Simulation summary

Pt2Ni3Sn4 (P3m1) was studied in MACE-MPA-0 (machine-learned potential), where its formation energy equals -0.37 eV per atom.

Within SOGGA, Ba4PtAu (C2/m) is found to have a formation energy of -0.48 eV per atom.

Sc4RhCo2Cd (R-3m) was studied in PBEsol, where its formation energy equals -0.44 eV per atom.

WZnAl2 (I-4m2) was studied in SevenNet-0 (machine-learned potential), where its formation energy equals -0.09 eV per atom.

LiScBi2O6 (R3) was studied in PBEsol, where its formation energy equals -1.86 eV per atom.

Within r²SCAN, HgBe4SSe4 (R3m) is found to have a formation energy of -0.75 eV per atom.

TaW2S4Se2 (P3m1) was studied in r2SCAN-L (remark: doubtful: it includes the strain energy of another functional's geometry), where its formation energy equals -0.84 eV per atom.

Sc3RuCoAl3Ga (Pm) (Pm order with 67% unlike pairs) was studied in r²SCAN, where its formation energy equals -0.59 eV per atom.

Within HSE06, Fe7Mo6 (R-3m) (remark: doubtful) is found to have a formation energy of 0.23 eV per atom.

Within PBEsol, C8H6O2 (P2_1/c) (remark: doubtful: it includes the strain energy of another functional's geometry) is found to have a formation energy of -0.14 eV per atom.

Sn4S5Te3 (P3m1) was studied in SevenNet-0 (machine-learned potential) (remark: doubtful: it includes the strain energy of another functional's geometry), where its formation energy equals -0.26 eV per atom.

Within SevenNet-0 (machine-learned potential), La4Au3Zn (Pmm2) is found to have a formation energy of -0.70 eV per atom.

Within mBEEF, Cs3NiO2 (P4_2/mnm) is found to have a formation energy of -1.13 eV per atom.

Pd2AuAgSn4 (P-3m1) was studied in PBEsol, where its formation energy equals -0.34 eV per atom.

Within PET-OMat-S (machine-learned potential), PdAuSn6 (R-3) is found to have a formation energy of -0.17 eV per atom.

BAlPSb (Fmm2) was studied in HSE06 (remark: doubtful: it includes the strain energy of another functional's geometry), where its formation energy equals 0.00 eV per atom.